| Formula | System | Functional | Remark | Result |
|---|---|---|---|---|
| nitrided SiO2 on Si(001) | Si dangling bond (backed by three Si, a centre of the Pb family) near the interface, 1.0 Å into the Si from interface 1 | DFT-r2SCAN | one site in one model; one charge is only metastable; the same calculation in HSE06 failed its lab check | transition level above valence band of Si (0/-1) 0.82 eV |
| an O vacancy near the interface of HfO2/SiO2 on Si(110) | 2.9 Å into the amorphous HfO2 from interface 2, the first interface of SiO2 with HfO2, at a site bonded to 4 Hf | TASK | one site in one model; one charge is only metastable; the defect moves or rebonds away from this site; a nearby site is lower; a lower state of another sort isn't counted; a lower structure may be missing; the same calculation in HSE06 missed its lab check | transition level above valence band of Si (+2/+1) 2.92 eV |